Calculated properties

1. TiTaCr [Amm2]: r2SCAN meta-GGA total DOS at the Fermi energy calculated with SOC 0.59 per eV per atom, cohesive energy with SOC 5.13 eV/atom
2. CaZrSb [I4/mmm]: r²SCAN+rVV10 total DOS at the Fermi energy calculated with SOC 0.77 per eV per atom
3. Sr₃Au₄In₂Ga₂ [P-3m1]: r2SCAN meta-GGA total DOS at the Fermi energy calculated with SOC 0.54 per eV per atom
4. Ir₂ZnSn [I4/mmm]: r2SCAN meta-GGA total DOS at the Fermi energy calculated with SOC 0.27 per eV per atom
5. Sr₃Ir₂In₃ [C2/m]: r2SCAN meta-GGA total DOS at the Fermi energy calculated with SOC 0.43 per eV per atom
6. ScHfFe₂ [P4/mmm]: r2SCAN meta-GGA total DOS at the Fermi energy calculated with SOC 0.78 per eV per atom, cohesive energy with SOC 4.81 eV/atom
7. Hg3FeO2F6 [R-3m]: r²SCAN+U+rVV10 total DOS at the Fermi energy calculated with SOC 0.36 per eV per atom
8. Fe2Pd5Pt4 [P2/m]: r2SCAN meta-GGA total DOS at the Fermi energy calculated with SOC 0.91 per eV per atom
9. HfCu [P4mm]: r2SCAN meta-GGA total DOS at the Fermi energy calculated with SOC 0.56 per eV per atom, cohesive energy with SOC 5.09 eV/atom
10. Mo2CoIr [Pmm2]: r2SCAN meta-GGA total DOS at the Fermi energy calculated with SOC 0.79 per eV per atom
11. HfZrCoIr [F-43m]: r2SCAN meta-GGA total DOS at the Fermi energy calculated with SOC 0.47 per eV per atom, cohesive energy with SOC 6.36 eV/atom
12. Pd6Ag5Bi [Cmmm]: r2SCAN meta-GGA total DOS at the Fermi energy calculated with SOC 0.31 per eV per atom
13. Y₃Pt₂Zn [P4/mmm]: r2SCAN meta-GGA total DOS at the Fermi energy calculated with SOC 0.53 per eV per atom, cohesive energy with SOC 4.97 eV/atom
14. HfAu₄Al₃ [R-3m]: r2SCAN meta-GGA total DOS at the Fermi energy calculated with SOC 0.29 per eV per atom
15. Mn₃Pd₁₂Au [P4/mmm]: r2SCAN meta-GGA total DOS at the Fermi energy calculated with SOC 0.88 per eV per atom
16. La2PtZnIn [P21/m]: r2SCAN meta-GGA total DOS at the Fermi energy calculated with SOC 0.55 per eV per atom
17. Pu₂Rh₃Si [R-3m]: r2SCAN meta-GGA total DOS at the Fermi energy calculated with SOC 0.75 per eV per atom
18. Pt₁₂AgGa₃ [P4/mmm]: r2SCAN meta-GGA total DOS at the Fermi energy calculated with SOC 0.85 per eV per atom
19. MnHf₃Se₈ [R-3m]: r²SCAN+rVV10 total DOS at the Fermi energy calculated with SOC 0.17 per eV per atom
20. ScPt2Ga2 [P21/m]: r2SCAN meta-GGA total DOS at the Fermi energy calculated with SOC 0.31 per eV per atom
21. Ca₃Ni₆PtC₂ [R-3m]: r2SCAN meta-GGA total DOS at the Fermi energy calculated with SOC 0.29 per eV per atom, cohesive energy with SOC 4.81 eV/atom
22. Mg₂Rh₃Sb₂ [R3m]: r2SCAN meta-GGA total DOS at the Fermi energy calculated with SOC 0.19 per eV per atom
23. LaAg6Sn6 [Immm]: r2SCAN meta-GGA total DOS at the Fermi energy calculated with SOC 0.33 per eV per atom
24. Hf₂CrGe₂ [P4/mbm]: r2SCAN meta-GGA total DOS at the Fermi energy calculated with SOC 0.62 per eV per atom